Relaxed structures from a DFT study of a free-standing (111) film of 6 cation layers cut from polar orthorhombic (Pca21) ZrO2; polar axis c, with 1 × (OH⁻ added on the positive face and H⁺ added on the negative face), doped with 1 Sr for Zr and 1 O vacancy per 46 Å² cell

They can include metastable forms, forms that only their symmetry keeps from distorting, and reference structures, such as a clean host or a free molecule. Many lattices were held, and may come from another functional. Learned potentials proposed many of the starting structures, and made any amorphous part.

A film (2 H, 48 O, 1 Sr and 23 Zr atoms), relaxed in r2SCAN+rVV10:
74
Lattice="7.1749 0 0 3.5716 6.3778 0 0 0 32.4" pbc="T T F"
H 5.67 5.344 6.986
O 5.665 4.591 7.588
O 0.707 0.344 8.07
O 8.723 5.731 8.076
O 3.634 2.53 8.246
Zr 3.6 4.903 8.732
Zr 5.237 1.29 8.987
Zr 1.813 1.728 9.01
O 6.881 2.6 9.004
Zr 7.186 4.658 9.109
O 3.337 0.299 9.646
O 9.102 3.751 9.771
O 5.012 4.688 10.104
O 6.343 0.012 10.26
O 4.626 2.056 10.93
O 1.563 1.434 11.028
O 7.232 4.629 11.307
Zr 3.461 0.448 11.798
Zr 5.341 3.701 11.905
Zr 8.831 3.382 11.963
Zr 7.161 0.221 12.079
O 3.324 4.491 12.225
O 6.954 2.292 12.605
O 5.457 5.788 12.773
O 5.134 0.17 12.897
O 2.842 2.008 13.146
O 8.189 4.065 13.926
O 5.152 3.446 14.008
O 7.225 0.272 14.338
Zr 7.021 2.458 14.741
Zr 5.221 5.382 14.944
Zr 8.931 5.715 14.86
Zr 3.559 2.262 15.041
O 3.345 0.127 15.091
O 3.348 4.307 15.595
O 5.423 1.431 15.708
O 1.549 2.165 15.835
O 6.423 4.033 16.118
O 4.598 6.07 16.918
O 8.733 5.471 16.967
O 3.625 2.298 17.309
Zr 3.418 4.484 17.746
Zr 1.75 1.373 17.809
Zr 5.228 1.022 17.886
O 6.926 2.136 18.004
Zr 7.13 4.269 17.996
O 6.905 6.331 18.508
O 8.979 3.451 18.678
O 5.14 4.158 18.81
O 9.973 6.068 19.102
O 1.552 1.125 19.942
O 4.661 1.667 19.877
O 7.185 4.331 20.291
Zr 3.408 0.115 20.613
Zr 5.313 3.39 20.793
Zr 8.782 3.035 20.901
O 3.33 4.173 20.917
Zr 7.06 0.013 21.007
O 6.88 2.064 21.47
O 5.362 5.564 21.689
O 8.586 6.016 21.824
O 2.967 1.64 21.993
O 5.008 3.345 22.962
O 8.759 3.488 23.016
O 7.055 0.028 23.198
Zr 3.354 2.4 23.777
Zr 5.022 5.255 23.769
Zr 8.796 5.468 23.78
Sr 6.904 2.271 24.036
O 4.708 1.022 24.486
O 6.895 4.897 24.467
O 3.367 4.345 24.732
O 1.914 0.964 24.779
H 2.562 0.622 25.414

A film (2 H, 48 O, 1 Sr and 23 Zr atoms), relaxed in r2SCAN+rVV10:
74
Lattice="7.1749 0 0 3.5716 6.3778 0 0 0 32.7" pbc="T T F"
H 5.669 5.319 6.979
O 5.665 4.563 7.578
O 0.706 0.315 8.061
O 8.721 5.703 8.067
O 3.632 2.503 8.239
Zr 3.598 4.874 8.724
Zr 5.236 1.261 8.977
Zr 1.81 1.7 9.004
O 6.88 2.572 8.996
Zr 7.185 4.63 9.101
O 3.335 0.271 9.639
O 9.1 3.724 9.764
O 5.011 4.658 10.095
O 9.913 6.362 10.252
O 4.625 2.027 10.922
O 1.56 1.407 11.021
O 7.23 4.601 11.299
Zr 3.459 0.42 11.79
Zr 5.338 3.672 11.896
Zr 8.826 3.357 11.96
Zr 7.155 0.194 12.072
O 3.322 4.464 12.218
O 6.952 2.264 12.6
O 5.453 5.76 12.763
O 5.131 0.145 12.894
O 2.84 1.981 13.137
O 8.179 4.043 13.923
O 5.149 3.416 13.998
O 7.222 0.243 14.334
Zr 7.014 2.429 14.737
Zr 5.219 5.351 14.924
Zr 8.925 5.691 14.865
Zr 3.558 2.23 15.03
O 3.339 0.099 15.083
O 3.342 4.279 15.579
O 5.419 1.406 15.707
O 1.546 2.137 15.821
O 6.408 4.005 16.116
O 4.616 6.029 16.902
O 8.729 5.459 16.972
O 3.619 2.263 17.3
Zr 3.425 4.456 17.718
Zr 1.748 1.331 17.786
Zr 5.22 1.004 17.921
O 6.925 2.106 17.995
Zr 7.091 4.248 18
O 6.911 6.301 18.536
O 8.98 3.438 18.653
O 5.105 4.124 18.83
O 9.998 6.021 19.108
O 1.525 1.091 19.886
O 4.644 1.674 19.906
O 7.151 4.258 20.276
Zr 3.373 0.078 20.653
Zr 8.79 2.997 20.763
Zr 5.287 3.382 20.883
O 3.325 4.116 21.015
Zr 10.646 6.278 21.007
O 6.934 1.996 21.488
O 5.329 5.508 21.642
O 8.62 5.985 21.736
O 2.85 1.639 21.99
O 8.473 3.543 22.803
O 5.18 3.065 23.14
O 6.874 0.205 23.347
Zr 7.064 2.26 23.582
Zr 8.827 5.396 23.742
Zr 3.202 2.316 23.853
Sr 5.207 5.48 24.286
O 4.1 0.531 24.427
O 1.497 1.62 24.7
O 3.06 4.224 24.688
O 7.142 4.028 24.972
H 7.69 3.767 25.721

A film (2 H, 48 O, 1 Sr and 23 Zr atoms), relaxed in r2SCAN+rVV10:
74
Lattice="7.1749 0 0 3.5716 6.3778 0 0 0 32.3" pbc="T T F"
H 5.689 5.352 6.988
O 5.684 4.601 7.594
O 0.725 0.354 8.076
O 8.741 5.741 8.082
O 3.652 2.54 8.252
Zr 3.618 4.913 8.739
Zr 5.256 1.301 8.994
Zr 1.831 1.737 9.017
O 6.9 2.61 9.013
Zr 7.205 4.668 9.114
O 3.356 0.309 9.653
O 9.122 3.761 9.776
O 5.031 4.698 10.109
O 6.361 0.022 10.267
O 4.645 2.066 10.935
O 1.582 1.444 11.034
O 7.252 4.639 11.311
Zr 3.481 0.458 11.804
Zr 5.361 3.712 11.909
Zr 8.849 3.393 11.968
Zr 7.18 0.231 12.086
O 3.343 4.501 12.231
O 6.973 2.302 12.61
O 5.476 5.798 12.777
O 5.153 0.181 12.905
O 2.862 2.019 13.15
O 8.204 4.077 13.933
O 5.173 3.456 14.012
O 7.246 0.283 14.344
Zr 7.039 2.468 14.745
Zr 5.241 5.392 14.946
Zr 8.951 5.724 14.871
Zr 3.58 2.275 15.043
O 3.363 0.138 15.099
O 3.369 4.319 15.598
O 5.442 1.441 15.712
O 1.57 2.175 15.835
O 6.434 4.043 16.128
O 4.623 6.076 16.921
O 8.749 5.476 16.974
O 3.643 2.312 17.315
Zr 1.77 1.381 17.799
Zr 3.443 4.498 17.756
Zr 5.252 1.031 17.894
O 6.953 2.147 17.997
Zr 7.126 4.28 18.011
O 6.929 6.348 18.514
O 8.995 3.463 18.693
O 5.149 4.176 18.839
O 9.993 6.078 19.106
O 1.562 1.12 19.933
O 4.714 1.682 19.873
O 7.183 4.344 20.312
Zr 3.43 0.14 20.614
Zr 8.794 3.038 20.844
Zr 5.31 3.393 20.866
O 3.341 4.219 20.939
Zr 7.079 0.026 21.02
O 6.92 2.078 21.484
O 5.396 5.621 21.756
O 8.589 6.048 21.836
O 3.058 1.735 21.912
O 5.038 3.359 23.033
O 8.761 3.493 22.97
O 7.021 0.03 23.212
Zr 8.858 5.372 23.746
Zr 3.25 2.434 23.759
Zr 5.089 5.382 23.835
Sr 6.955 2.277 24.056
O 2 1.013 24.515
O 6.985 4.911 24.499
O 4.759 1.006 24.717
O 3.328 4.367 24.733
H 4.087 0.633 25.312

A film (2 H, 48 O, 1 Sr and 23 Zr atoms), relaxed in r2SCAN+rVV10:
74
Lattice="7.1749 0 0 3.5716 6.3778 0 0 0 33" pbc="T T F"
H 5.683 5.219 7.01
O 5.676 4.469 7.616
O 0.725 0.224 8.102
O 8.724 5.63 8.115
O 3.636 2.41 8.287
Zr 3.604 4.791 8.767
Zr 5.23 1.177 9.033
Zr 1.814 1.609 9.054
O 6.881 2.48 9.057
Zr 7.185 4.544 9.146
O 3.342 0.181 9.701
O 9.099 3.642 9.795
O 5.029 4.556 10.125
O 9.938 6.274 10.292
O 4.618 1.932 10.984
O 1.58 1.32 11.073
O 7.238 4.528 11.354
Zr 3.463 0.334 11.861
Zr 5.346 3.585 11.933
Zr 8.836 3.275 11.996
Zr 7.158 0.101 12.114
O 3.337 4.369 12.231
O 6.952 2.177 12.609
O 5.441 5.668 12.808
O 5.16 0.052 12.944
O 2.816 1.908 13.206
O 5.157 3.313 14.045
O 8.212 3.938 13.96
O 7.223 0.175 14.419
Zr 7.024 2.337 14.739
Zr 8.905 5.622 14.926
O 3.358 0.04 15.012
Zr 5.223 5.242 14.96
Zr 3.501 2.179 15.105
O 3.299 4.245 15.506
O 5.425 1.441 15.858
O 1.415 1.94 15.996
O 6.569 3.899 16.08
O 8.581 5.609 17.091
O 5.188 5.768 17.066
O 3.447 2.098 17.337
Sr 3.344 4.42 17.892
Zr 6.897 4.525 17.922
Zr 5.037 1.108 18.016
Zr 1.694 1.228 17.964
O 5.475 3.247 18.719
O 8.375 3.276 18.682
O 6.96 0.476 18.751
O 3.345 0.032 18.852
O 4.984 1.311 20.204
O 1.747 1.359 20.211
O 3.347 4.278 20.313
O 6.932 4.451 20.581
Zr 6.955 0.242 20.794
Zr 5.147 3.325 20.865
Zr 8.719 3.349 20.866
Zr 3.358 0.183 21.038
O 6.934 2.101 21.673
O 4.993 5.699 21.679
O 8.877 5.686 21.677
O 3.388 2.243 21.943
O 8.515 3.562 23.033
O 5.392 3.584 23.054
O 6.939 6.276 23.215
O 6.946 0.192 23.383
Zr 5.075 5.513 23.743
Zr 8.794 5.49 23.74
Zr 6.944 2.267 23.768
Zr 3.369 2.356 23.939
O 1.638 1.414 24.57
O 5.093 1.428 24.582
O 3.355 4.339 24.593
O 6.987 4.342 25.029
H 7.006 4.301 25.99

A film (2 H, 48 O, 1 Sr and 23 Zr atoms), relaxed in r2SCAN+rVV10:
74
Lattice="7.1749 0 0 3.5716 6.3778 0 0 0 33.1" pbc="T T F"
H 5.698 5.22 6.979
O 5.694 4.466 7.579
O 0.736 0.219 8.08
O 8.74 5.619 8.081
O 3.655 2.406 8.265
Zr 3.622 4.781 8.739
Zr 5.256 1.165 8.99
Zr 1.83 1.608 9.029
O 6.902 2.474 9.01
Zr 7.2 4.533 9.11
O 3.358 0.173 9.662
O 9.114 3.639 9.77
O 5.05 4.555 10.09
O 9.952 6.268 10.262
O 4.665 1.913 10.946
O 1.591 1.333 11.049
O 7.249 4.501 11.328
Zr 3.49 0.318 11.805
Zr 5.355 3.575 11.901
Zr 8.849 3.272 11.982
Zr 7.15 0.096 12.095
O 3.354 4.359 12.185
O 6.973 2.169 12.627
O 5.459 5.701 12.767
O 8.721 6.361 12.91
O 2.896 1.886 13.165
O 5.156 3.381 13.975
O 8.301 3.907 13.994
O 7.2 0.127 14.385
Zr 7.011 2.328 14.748
Zr 5.239 5.256 14.897
Zr 8.91 5.628 14.953
Zr 3.444 2.174 15.066
O 6.95 6.358 15.115
O 5.329 1.391 15.62
O 3.418 4.261 15.659
O 1.515 1.85 15.84
O 6.449 3.87 16.083
O 5.017 5.791 17.016
O 8.786 5.281 17.193
O 3.236 2.538 17.623
Zr 3.512 4.579 17.777
Zr 6.914 4.54 17.937
Zr 1.702 1.262 18.021
Sr 5.324 1.376 18.062
O 7.492 2.649 18.281
O 3.305 0.053 18.835
O 5.166 3.933 18.902
O 10.647 6.291 19.081
O 1.77 1.476 20.211
O 4.883 1.648 20.388
O 7.322 4.402 20.411
Zr 3.487 0.267 20.895
O 3.368 4.224 20.897
Zr 5.433 3.475 20.962
Zr 7.179 0.103 21.097
Zr 8.816 3.244 21.333
O 7.023 2.061 21.83
O 5.383 5.605 21.77
O 8.835 6.034 21.959
O 2.939 1.823 22.4
O 5.202 3.32 23.088
O 8.209 3.803 23.222
O 0.104 0.102 23.48
Zr 7.04 2.189 24.021
Zr 5.176 5.124 23.955
Zr 8.957 5.612 23.954
O 6.907 6.153 24.231
Zr 3.422 2.107 24.273
O 3.302 4.256 24.705
O 5.3 1.219 24.751
O 1.569 1.848 25.027
O 6.227 3.756 25.359
H 6.72 4.071 26.121

A film (2 H, 48 O, 1 Sr and 23 Zr atoms), relaxed in r2SCAN+rVV10:
74
Lattice="7.1749 0 0 3.5716 6.3778 0 0 0 33.1" pbc="T T F"
H 5.652 5.262 7.021
O 5.648 4.488 7.596
O 0.751 0.243 8.058
O 8.668 5.669 8.088
O 3.59 2.45 8.263
Zr 3.59 4.823 8.733
Zr 5.196 1.219 8.98
Zr 1.774 1.66 9.026
O 6.877 2.502 8.96
Zr 7.145 4.565 9.136
O 3.3 0.216 9.697
O 9.066 3.702 9.8
O 4.989 4.532 10.112
O 9.967 6.296 10.19
O 4.704 1.94 10.926
O 1.53 1.434 11.063
O 7.159 4.496 11.352
Zr 3.435 0.387 11.82
Zr 7.098 0.159 12.021
Zr 8.785 3.336 12.004
Zr 5.273 3.616 11.967
O 3.311 4.411 12.239
O 6.883 2.185 12.673
O 5.371 5.781 12.693
O 8.695 6.312 12.801
O 3.038 2.02 13.096
O 8.17 3.875 14.053
O 5.298 3.546 14.231
O 7.108 0.182 14.308
Zr 6.995 2.259 14.785
Zr 5.138 5.5 14.906
Zr 8.854 5.619 14.861
O 6.939 6.34 14.892
Zr 3.513 2.247 15.087
O 5.309 1.323 15.611
O 1.584 1.701 15.56
O 3.236 4.321 15.623
O 5.345 5.28 16.894
O 8.611 5.498 17.009
O 3.686 2.414 17.29
O 6.681 2.593 17.352
Zr 3.356 4.444 17.797
Zr 5.176 1.103 17.924
Sr 1.57 1.281 17.929
Zr 6.936 4.443 18.249
O 3.514 0.058 18.824
O 8.929 3.661 18.86
O 10.316 6.362 18.893
O 4.985 4.269 19.092
O 4.881 1.76 19.93
O 1.612 1.314 20.295
O 7.082 4.358 20.406
Zr 3.442 0.292 20.862
Zr 7.178 0.121 21.037
Zr 8.76 3.246 21.048
Zr 5.225 3.444 21.017
O 3.291 4.385 21.115
O 6.893 2.109 21.742
O 5.399 5.647 21.799
O 8.753 6.234 21.832
O 3.182 1.987 22.147
O 8.235 3.865 23.011
O 5.212 3.424 23.131
O 7.23 0.163 23.346
Zr 8.937 5.645 23.813
Zr 7.033 2.284 23.897
Zr 5.175 5.266 23.918
Zr 3.479 2.21 24.116
O 6.927 6.272 24.082
O 3.283 4.339 24.644
O 5.309 1.299 24.65
O 1.605 1.87 24.806
O 6.35 3.884 25.275
H 6.813 4.126 26.079

A film (2 H, 48 O, 1 Sr and 23 Zr atoms), relaxed in r2SCAN+rVV10:
74
Lattice="7.1749 0 0 3.5716 6.3778 0 0 0 33" pbc="T T F"
H 5.666 5.044 6.997
O 5.656 4.295 7.603
O 0.699 0.052 8.095
O 8.707 5.446 8.097
O 3.619 2.234 8.275
Zr 3.585 4.614 8.751
Zr 5.217 0.996 9.01
Zr 1.797 1.435 9.046
O 6.862 2.304 9.039
Zr 7.169 4.363 9.132
O 3.323 0.002 9.678
O 9.083 3.463 9.787
O 5.008 4.391 10.112
O 9.908 6.096 10.28
O 4.607 1.751 10.964
O 1.558 1.152 11.065
O 7.22 4.334 11.339
Zr 3.452 0.151 11.83
Zr 5.323 3.409 11.913
Zr 8.817 3.094 11.998
Zr 3.528 6.292 12.105
O 3.319 4.184 12.212
O 6.92 1.995 12.605
O 5.436 5.51 12.787
O 8.688 6.192 12.927
O 2.827 1.706 13.208
O 5.121 3.194 14.005
O 8.221 3.74 13.989
O 3.584 6.341 14.368
Zr 6.97 2.152 14.716
Zr 5.193 5.07 14.933
Zr 8.889 5.454 14.942
Zr 3.446 2.019 15.115
O 6.909 6.171 15.184
O 5.318 1.193 15.597
O 3.327 4.105 15.616
O 1.425 1.645 15.875
O 6.452 3.645 16.134
O 4.96 5.555 17.027
O 8.794 5.178 17.234
O 3.311 2.315 17.405
Zr 1.68 1.115 17.892
Zr 3.442 4.362 17.87
Zr 6.929 4.442 17.926
Sr 5.352 1.235 18.016
O 7.729 2.654 18.481
O 3.202 0.002 18.777
O 5.23 3.63 18.823
O 3.636 6.343 19.037
O 3.014 3.834 19.885
O 5.031 1.293 20.426
O 7.11 4.433 20.415
O 1.79 1.337 20.738
Zr 5.087 3.42 20.83
Zr 3.454 0.055 20.9
Zr 7.028 0.37 21.008
Zr 8.754 3.383 21.22
O 4.923 5.315 21.684
O 6.81 2.34 21.833
O 9.072 5.508 21.762
O 3.543 2.828 22.202
O 3.39 0.026 22.96
O 7.12 0.307 23.312
O 8.449 3.632 23.361
Zr 7.02 2.249 23.931
O 5.559 3.695 23.898
Zr 5.298 5.698 23.885
Zr 8.847 5.676 23.873
Zr 3.488 2.641 24.144
O 5.127 1.315 24.63
O 1.786 1.444 24.714
O 3.285 4.587 24.762
O 7.14 5.345 25.28
H 7.203 5.978 26.003

A film (2 H, 48 O, 1 Sr and 23 Zr atoms), relaxed in r2SCAN+rVV10:
74
Lattice="7.1749 0 0 3.5716 6.3778 0 0 0 33.4" pbc="T T F"
H 4.36 5.662 7.01
O 4.584 5.687 7.943
O 8.785 5.609 8.582
O 3.824 2.656 8.722
O 6.73 2.684 9.047
Sr 1.653 1.392 9.246
Zr 3.475 4.599 9.375
Zr 5.211 1.314 9.489
Zr 7.311 4.557 9.712
O 3.547 0.197 10.233
O 9.055 3.678 10.354
O 5.209 4.62 10.439
O 6.721 0.134 10.532
O 4.791 2.026 11.416
O 1.678 1.39 11.666
O 7.284 4.556 11.865
Zr 3.514 0.425 12.302
Zr 5.408 3.696 12.414
Zr 7.266 0.236 12.527
Zr 8.909 3.292 12.496
O 3.421 4.488 12.529
O 7.014 2.277 13.145
O 5.25 0.107 13.339
O 5.521 5.758 13.277
O 3.039 2.046 13.657
O 5.245 3.467 14.523
O 8.327 4.028 14.456
O 7.317 0.263 14.835
Zr 7.114 2.457 15.267
Zr 9.027 5.72 15.343
Zr 5.316 5.39 15.455
O 3.455 0.12 15.552
Zr 3.661 2.268 15.564
O 3.443 4.313 16.104
O 5.518 1.431 16.223
O 1.649 2.144 16.35
O 6.514 4.033 16.635
O 4.716 6.072 17.427
O 8.815 5.478 17.47
O 3.716 2.285 17.824
Zr 3.512 4.482 18.234
Zr 1.845 1.373 18.341
Zr 5.317 1.018 18.405
O 7.016 2.138 18.536
Zr 7.22 4.281 18.518
O 7.01 6.329 19.068
O 9.081 3.463 19.191
O 5.211 4.169 19.324
O 10.1 6.06 19.589
O 4.732 1.684 20.389
O 1.662 1.141 20.468
O 7.277 4.308 20.783
Zr 3.51 0.126 21.186
Zr 5.418 3.364 21.305
Zr 8.869 3.071 21.429
O 3.414 4.157 21.503
Zr 3.628 6.324 21.465
O 6.997 1.96 22.043
O 5.474 5.485 22.144
O 8.799 6.126 22.259
O 2.973 1.698 22.583
O 5.233 3.195 23.409
O 8.25 3.72 23.373
O 3.694 6.371 23.74
Zr 7.075 2.104 24.247
Zr 8.962 5.484 24.205
Zr 5.208 5.024 24.261
Zr 3.472 2.005 24.488
O 6.934 6.067 24.542
O 5.338 1.121 24.999
O 3.334 4.15 24.985
O 1.612 1.767 25.23
O 6.324 3.656 25.621
H 6.82 3.944 26.39

A film (2 H, 48 O, 1 Sr and 23 Zr atoms), relaxed in r2SCAN+rVV10:
74
Lattice="7.1749 0 0 3.5716 6.3778 0 0 0 33" pbc="T T F"
H 0.765 0.232 6.998
O 4.606 6.367 7.89
O 3.269 2.761 8.147
O 8.806 5.405 8.093
O 7.339 2.716 8.472
Sr 5.283 1.5 8.832
Zr 3.394 4.76 8.934
Zr 1.845 1.741 9.088
Zr 7.351 4.602 9.302
O 3.287 0.239 9.706
O 5.258 4.237 9.773
O 9.137 3.731 10.09
O 10.27 6.335 10.26
O 1.579 1.484 11.158
O 4.543 2.077 11.193
O 7.239 4.628 11.434
Zr 3.461 0.468 11.859
Zr 5.348 3.705 11.99
Zr 7.168 0.256 12.18
Zr 8.862 3.367 12.184
O 3.383 4.497 12.278
O 6.941 2.307 12.732
O 5.441 5.8 12.834
O 5.155 0.108 12.969
O 2.789 1.994 13.33
O 5.15 3.447 14.113
O 8.184 4.069 14.09
O 7.234 0.283 14.462
Zr 7.012 2.463 14.879
Zr 5.223 5.383 15.047
Zr 8.936 5.74 14.977
O 3.349 0.121 15.197
Zr 3.552 2.265 15.179
O 3.344 4.317 15.701
O 5.421 1.429 15.838
O 1.536 2.181 15.988
O 6.386 4.026 16.253
O 4.613 6.074 17.027
O 8.716 5.474 17.087
O 3.618 2.286 17.43
Zr 3.416 4.481 17.841
Zr 5.216 1.018 18.024
Zr 1.742 1.371 17.95
Zr 7.119 4.277 18.128
O 6.912 2.139 18.16
O 6.91 6.328 18.677
O 8.986 3.462 18.806
O 5.109 4.173 18.939
O 10.004 6.058 19.2
O 4.628 1.685 20
O 1.563 1.139 20.079
O 7.178 4.308 20.392
Zr 3.41 0.124 20.795
Zr 5.32 3.364 20.919
Zr 8.771 3.07 21.039
O 3.316 4.157 21.121
Zr 10.706 6.322 21.078
O 6.898 1.959 21.652
O 5.377 5.483 21.756
O 8.7 6.127 21.869
O 2.871 1.695 22.196
O 5.135 3.192 23.021
O 8.147 3.721 22.983
O 3.597 6.371 23.353
Zr 8.863 5.484 23.815
Zr 6.977 2.103 23.859
Zr 5.109 5.022 23.872
Zr 3.371 2.003 24.101
O 6.834 6.067 24.156
O 5.239 1.119 24.609
O 3.234 4.148 24.591
O 1.513 1.77 24.847
O 6.224 3.654 25.231
H 6.719 3.941 26.002

A film (2 H, 48 O, 1 Sr and 23 Zr atoms), relaxed in r2SCAN+rVV10:
74
Lattice="7.1749 0 0 3.5716 6.3778 0 0 0 32.9" pbc="T T F"
H 8.74 4.994 6.983
O 8.788 5.439 7.836
O 0.952 0.066 8.097
O 3.319 2.875 8.053
O 7.35 2.854 8.346
Sr 5.329 1.595 8.734
Zr 1.845 1.762 8.915
Zr 3.565 4.875 8.911
Zr 7.345 4.633 9.324
O 3.388 0.272 9.603
O 5.307 4.242 9.777
O 9.13 3.767 10.002
O 10.015 6.292 10.249
O 1.535 1.441 11.004
O 4.488 2.138 11.131
O 7.242 4.644 11.408
Zr 3.459 0.493 11.77
Zr 5.345 3.71 11.979
Zr 7.134 0.252 12.102
Zr 8.868 3.345 12.067
O 3.366 4.504 12.241
O 6.938 2.308 12.647
O 5.429 5.809 12.755
O 5.123 0.16 12.924
O 2.759 1.984 13.244
O 8.179 4.068 13.998
O 5.142 3.442 14.055
O 7.221 0.285 14.378
Zr 7.014 2.464 14.801
Zr 8.92 5.734 14.893
Zr 5.209 5.393 14.975
O 3.333 0.125 15.135
Zr 3.54 2.259 15.102
O 3.336 4.315 15.624
O 5.414 1.432 15.762
O 1.529 2.181 15.91
O 6.387 4.03 16.171
O 4.601 6.078 16.946
O 8.709 5.474 17.008
O 3.609 2.286 17.349
Zr 3.406 4.481 17.762
Zr 5.209 1.019 17.94
Zr 1.735 1.371 17.874
Zr 7.113 4.279 18.046
O 6.906 2.14 18.082
O 6.902 6.329 18.596
O 8.979 3.461 18.726
O 5.102 4.175 18.856
O 9.996 6.059 19.119
O 4.619 1.687 19.918
O 1.556 1.14 19.999
O 7.171 4.309 20.311
Zr 3.403 0.125 20.716
Zr 5.314 3.364 20.835
Zr 8.764 3.072 20.959
O 3.309 4.158 21.039
Zr 10.7 6.323 20.995
O 6.891 1.96 21.57
O 5.37 5.484 21.674
O 8.694 6.128 21.787
O 2.865 1.697 22.115
O 5.129 3.194 22.939
O 8.14 3.722 22.901
O 3.59 6.372 23.269
Zr 8.857 5.485 23.731
Zr 6.97 2.104 23.777
Zr 5.103 5.024 23.79
Zr 3.366 2.005 24.02
O 6.829 6.067 24.073
O 5.233 1.12 24.528
O 3.228 4.15 24.51
O 1.506 1.77 24.762
O 6.218 3.655 25.15
H 6.716 3.947 25.917
